Calculated properties

a-InGaZnO$_4$ (low density, 5.24 g/cc), O atom (bonded to 3 In and 1 Ga; to 3 In without the defect; 3.94 Å from the defect) at interstitial H (charge -1; as a hydroxyl; nearest metals Zn at 2.5 Å, In at 2.7 Å, In at 2.9 Å, Zn at 3.0 Å and In at 3.4 Å) by r2SCAN (remark: not checked against measurements; a learned potential made the glass; the structure isn't a minimum in HSE06; it may ionize in a larger cell; metals trap two of the electrons, and in HSE06 such forms are almost never as stable as charge +1; without the cell's charged background, about 0.2 eV higher per unit of positive charge; with the core hole its sign may differ) → O 1s binding energy shift in the initial-state approximation, relative to the O mean in the pristine film -0.34 eV, initial-state ΔBE(O 1s) vs. the same atom without the defect -0.01 eV